Simulation summary

Compound  Space group  Method  Remark  Result
TlZnAlF6  Imma  hybrid DFT (HSE06)  -  theoretical direct gap E_g^dir 6.77 eV; theoretical E_g (with SOC) 6.40 eV; theoretical lowest direct bandgap including spin-orbit interaction 6.47 eV
Ti2Fe3Sb2  R3m  DFT (r2SCAN)  -  elastic constant C11 204 GPa; elastic constant C12 29.5 GPa; elastic constant C13 24.8 GPa; elastic constant C33 204 GPa; elastic constant C44 85.1 GPa; elastic constant C14 1.8 GPa
Sr2AgRuO6  R3  DFT (r2SCAN)  -  site-averaged Ag spin moment (incl. induced contributions) 0.80 μ_B; site-averaged Ru spin moment (incl. induced contributions) 1.79 μ_B
MgMnVS₄  Imm2  DFT (r2SCAN)  metallic, and in good metals electrons carry most of the heat  ratio of bulk modulus to shear modulus 3.25; compressional wave velocity 5.89 km s⁻¹; transverse elastic wave velocity v_t 2.75 km s⁻¹; v_m 3.10 km s⁻¹; Debye temperature (Θ_D) 344 K; minimum phonon thermal conductivity 0.88 W/(m K)
LaMg₄Ag₂  Cmmm  DFT (r2SCAN)  -  theoretical bandgap energy 0.00 eV
Mg₄Se₃S  R3m  r2SCAN+rVV10  -  E(VB) − E(VB−1) 0.00 eV
vacancy-ordered double perovskite Cs2SnBr6  Fm-3m  r2SCAN+rVV10  -  Br 4p-band center vs. VBM (occupied states) -1.23 eV
CsAu3Ga2  Pnma  DFT (r2SCAN)  -  absolute value of the nuclear quadrupole coupling constant of gallium 11.7 MHz; position of the highest-frequency peak in the gallium NQR spectrum 6.65 MHz
PdTe2Se2  C2/m  r2SCAN+rVV10  -  average partial charge on palladium by Bader partitioning -0.02 e; average partial charge on tellurium by Bader partitioning 0.37 e; average partial charge on selenium by Bader partitioning -0.36 e
Y₂Pd₅Cu₂Zn  P4/mbm  DFT (r2SCAN)  -  L* 82; CIELAB a* (+ red, − green) 1; b* coordinate in CIELAB colour space 5; C* value in CIELAB color space 5
SnTe₅  C2/m  r2SCAN+rVV10  -  modulus of elasticity in shear 13.3 GPa; Young's modulus 34.1 GPa; Poisson's ratio σ 0.28; crystallographic density D_x 6.33 g cm⁻³; inverse volume compressibility 23.8 GPa; universal anisotropy 1.4
Ag3Zn3In  P63/m  DFT (r2SCAN)  -  R at λ = 450 nm 72 %; R at λ = 550 nm 67 %; R at λ = 633 nm 66 %; R at λ = 650 nm 66 %